Computed values

formula, space group, system, method, cohesive energy [eV atom⁻¹], experimental value
Li₂Pd₃B, "P4₃32, No. 212", -, r²SCAN+rVV10, 4.23, -
Mo5Ge3, P63/mcm, -, r²SCAN, 4.96, -
GaV₄S₈, "F4̄3m, No. 216", -, r²SCAN, 4.59, -
hexagonal MnPtGa, P63/mmc, -, r²SCAN+rVV10, 4.86, -
fcc calcium, "Fm3̄m, No. 225", -, r²SCAN, 2.09, cohesive energy = 178.2 kJ/mol (sublimation enthalpy)
Ni2TiSn, Fm-3m, on the r2SCAN structure, RPA, 4.57, -
calcium stannate, "Pnma, No. 62", -, r²SCAN, 5.25, -
lithium tetraborate, "I4₁cd, No. 110", -, r²SCAN, 6.27, -